Simulation summary

[r²SCAN] GeSi2O6 [No. 15]: density = 3.24 g/cm³, energy above competing phases = 32 meV/atom, cohesive energy = 5.95 eV/atom
[r2SCAN+rVV10] CsNi4CuSnS2 [P4/mmm]: density = 6.81 g/cm³, energy above competing phases = 21 meV/atom, cohesive energy = 4.30 eV/atom, states at Fermi level = 0.60 per eV per atom
[r2SCAN+rVV10] NaAgMgSiO4 [No. 7]: density = 4.07 g/cm³, energy above competing phases = 34 meV/atom, cohesive energy = 5.12 eV/atom
[r²SCAN] Ga2Ti49O25 [No. 156]: density = 5.15 g/cm³, energy above competing phases = 46 meV/atom, cohesive energy = 5.96 eV/atom, states at Fermi level = 0.31 per eV per atom
[r2SCAN+rVV10] ordered Ge0.25Si0.75 [No. 164]: density = 3.16 g/cm³, energy above competing phases = 22 meV/atom, cohesive energy = 4.61 eV/atom
[r²SCAN] LaIrSi-type BaPtAs: density = 8.75 g/cm³, energy above competing phases = -107 meV/atom, cohesive energy = 4.69 eV/atom, states at Fermi level = 0.28 per eV per atom
[r²SCAN] ZrPt2Cu [Pmmn]: density = 14.40 g/cm³, energy above competing phases = -24 meV/atom, cohesive energy = 6.12 eV/atom, states at Fermi level = 0.35 per eV per atom
[r2SCAN+rVV10] TlBO3 [No. 167]: density = 7.66 g/cm³, energy above competing phases = -42 meV/atom, cohesive energy = 5.20 eV/atom